| formula | system | functional | remark | initial-state oxygen 1s core-electron binding energy minus its mean value in the film without defects [eV] | initial-state oxygen 1s core-electron binding energy minus that of the same atom without the defect [eV] |
|---|---|---|---|---|---|
| amorphous InGaZnO₄ cooled from the melt at 3 K/ps | O atom (bonded to 1 In, 1 Ga and 1 Zn; 2.88 Å from the defect) at an O vacancy (charge 0; the missing O was bonded to 1 In, 1 Ga and 2 Zn; nearest metals Zn at 1.7 Å, Ga at 1.8 Å, Zn at 2.3 Å, In at 2.4 Å and Zn at 2.9 Å) | r2SCAN | not checked against measurements; a learned potential made the glass; with the core hole its sign may differ | -0.22 | 0.05 |